Calculated properties

Calculations on tetragonal IrRuScSi2 (I-4m2) with r²SCAN yield a Vzz at the Ru nucleus of 2.93 ×10²¹ V/m². Calculations on N on Se's site in Cu2CdSiSe2S2 (C2) with HSE06 (remark: further charges may be stable) yield a (0/-1) charge transition level above the VBM of 0.32 eV and a (0/-1) charge transition level below the CBM of 1.55 eV. Calculations on a substitutional F impurity at the O site neighboring a substitutional F impurity at the O site in zircon (ZrSiO4) with PBE0 (remark: the host may rearrange around F_O–F_O(-1)) yield a (-1/-2) charge transition level above the VBM of 6.64 eV. With r²SCAN, we obtain for monoclinic AuRh2Te4 (C2/m) a Vzz at the Au nucleus of -14.8 ×10²¹ V/m², a quadrupole asymmetry parameter for gold of 0.04, an unsigned quadrupole coupling constant (QCC) of Au of 196 MHz and an Au NQR frequency ν_NQR (highest line) of 97.8 MHz. With r²SCAN, we obtain for CoPt5 (Cmmm) an unscreened Drude plasma frequency ħω_p of 5.73 eV, a smallest principal value of unscreened ħω_p of 5.05 eV, a negative of the ratio of the real to the imaginary part of the permittivity at 633 nm of 0.64, a solar absorptance αs (opaque) of 26 %, a luminous transmittance of a 10 nm thick film of 15 % and a spectral extent of optical hyperbolicity of 0.00 eV. Calculations on trigonal AlHSiSr (P3m1) with r²SCAN yield an electron-polaron mass m_pol of 0.38 m_e and a polaron mass for holes of 0.77 m_e. With r2SCAN+SOC, we obtain for Ba3ZnRu2O9 (P63/mmc) an orbital moment per Ru atom (M ∥ c) of -0.012 Bohr magnetons and a local orbital moment on Ru for spin quantisation along the a axis of -0.013 Bohr magnetons. Calculations on p-type transport in rhombohedral antimony(III) selenide with HSE06+SOC yield an absolute Seebeck coefficient S(T = 900 K) at doping level N = 1e+18 cm⁻³ of 36 μV/K and an absolute Seebeck coefficient S(T = 900 K) at doping level N = 1e+21 cm⁻³ of 108 μV/K. With r2SCAN+rVV10 with HSE06 band edges, we obtain for monolayer TeO2 stacked on monolayer SnS a CBO (TeO2 − SnS) of -0.018 eV. Calculations on the 193Ir Mössbauer spectrum of VFeIrZn (F-43m) with r²SCAN yield a Mössbauer quadrupole splitting of iridium of 0.16 mm/s, a Vzz at the Ir nucleus of 1.05 ×10²¹ V/m² and a quadrupole asymmetry parameter for iridium of 0.00. With r2SCAN+rVV10 with dielectric-dependent hybrid r2SCAN band edges, we obtain for I-42d CdSnP2(100)/I-42d MgGeAs2(001), coincidence cell 3 (remark: not checked against measurements) a VBO (CdSnP2 − MgGeAs2) of -0.06 eV. With r2SCAN+SOC, we obtain for rhombohedral MnRu4Si2V (R-3m) a MAE per unit volume of 0.18 MJ/m³, an E_MCA of 0.11 meV per magnetic atom, a μ₀H_a of 1.0 T, a hardness parameter κ of 1.07 and a BH_max limit of 38 kJ/m³. Calculations on the 197Au Mössbauer spectrum of Y2IrAuC (P4/mmm) with r²SCAN yield a Mössbauer quadrupole splitting of gold of -0.99 mm/s, a Vzz at the Au nucleus of -9.34 ×10²¹ V/m² and a quadrupole asymmetry parameter for gold of 0.00. Calculations on cubic CuNi2O4 (Fd-3m) with r²SCAN yield a spin-wave exchange stiffness D of 2030 meV Å² and a micromagnetic exchange constant of 12 pJ/m. Calculations on tetragonal CCo2CrZn (P4/mmm) with r²SCAN yield a C13 of 62.6 GPa and a C66 of 47.8 GPa. Calculations on rhombohedral Ba6PtS (R-3) with r²SCAN yield a DOS at the Fermi level (SOC included) of 0.40 per eV per atom. Calculations on orthorhombic IrZn3 (Pmmn) with r²SCAN yield a Vzz at the Ir nucleus of -4.52 ×10²¹ V/m², a quadrupole asymmetry parameter for iridium of 0.45, an unsigned quadrupole coupling constant (QCC) of Ir of 89.1 MHz and an Ir NQR frequency ν_NQR (highest line) of 46.0 MHz. With r²SCAN, we obtain for taaffeite (Al8BeMg3O16) (remark: signs depend on the cell's orientation) a second harmonic generation (SHG) coefficient d33 of 0.08 pm/V and a second harmonic generation (SHG) coefficient d31 of -0.01 pm/V. Calculations on tetragonal AgAu2Cu (P4/mmm) with r²SCAN yield a Vzz at the Au nucleus of 6.50 ×10²¹ V/m², a quadrupole asymmetry parameter for gold of 0.34, an unsigned quadrupole coupling constant (QCC) of Au of 86.0 MHz and an Au NQR frequency ν_NQR (highest line) of 43.8 MHz. With r²SCAN, we obtain for chalcopyrite CuGaS2 (I-42d) a polaron mass for holes of 0.86 m_e. Calculations on tetragonal Al4Fe3Mn (P4/mmm) with r²SCAN yield an energy above the hull (EAH) of 13 meV/atom. Calculations on p-type transport in cubic cesium hexachloroplumbate(IV) (Cs2PbCl6) (Fm-3m) with HSE06+SOC yield an absolute Seebeck coefficient S(T = 900 K) at doping level N = 1e+18 cm⁻³ of 891 μV/K, an absolute Seebeck coefficient S(T = 900 K) at doping level N = 1e+19 cm⁻³ of 693 μV/K, an absolute Seebeck coefficient S(T = 900 K) at doping level N = 1e+20 cm⁻³ of 494 μV/K and an absolute Seebeck coefficient S(T = 900 K) at doping level N = 1e+21 cm⁻³ of 298 μV/K. With r²SCAN, we obtain for orthorhombic Al8Ir2Ti (Immm) a Vzz at the Ir nucleus of -19.0 ×10²¹ V/m² and a quadrupole asymmetry parameter for iridium of 0.26. With r2SCAN with HSE06 band edges, we obtain for interstitial In in orthorhombic In2O5Ra2 (Ima2) (in the growth that favours it most) (remark: further charges may be stable) an E_form at the VBM (q = +1) of 0.56 eV.